{"formula": "TaCs3O8", "sg": "I-42m", "case": "(110) biaxial strain, ε = -1.5%", "xc": "HSE06@PBE", "theoretical bandgap energy [eV]": 5.5}
{"formula": "InGaO3", "sg": "R3", "xc": "PET-MAD-S 1.6 (machine-learned potential)", "bulk modulus K [GPa]": 160}
{"formula": "NiPt3Ge2Si2", "sg": "Pm", "case": "-1.2% [001] uniaxial strain", "xc": "PET-OMat-S (machine-learned potential)", "atomic volume [Å^3/atom]": 15}
{"formula": "VBaCsO3", "sg": "Cmce", "xc": "PBE+U", "unit-cell parameter a [angstrom]": 6.081, "cell parameter along the b axis [angstrom]": 12.08, "c lattice constant [angstrom]": 13.26}
{"formula": "ZnTiAg2", "sg": "Fm-3m", "xc": "PET-OMAD-S (machine-learned potential)", "remark": "without LO-TO splitting", "maximum zone-center phonon frequency (no LO-TO splitting) [cm⁻¹]": 215}
{"formula": "ZrNbCN", "sg": "P4mm", "case": "-1.5% uniaxial strain along [001]", "xc": "MACE-MPA-0 (machine-learned potential)", "atomic volume [Å^3/atom]": 12}
{"formula": "NbZrHf2O8", "sg": "P-4m2", "case": "+0.75% [110] uniaxial strain", "xc": "DFT-r2SCAN", "remark": "doubtful: the average over energy may be far from the value at the Fermi level itself, and can even change the other way", "D(E) averaged from about 0.4 eV below to about 0.4 eV above EF [states/eV per atom]": 0.256}
{"formula": "InN", "xc": "PET-OMat-S (machine-learned potential)", "bulk modulus K [GPa]": 119, "observed": "bulk modulus 139 GPa (wurtzite, from measured elastic constants)"}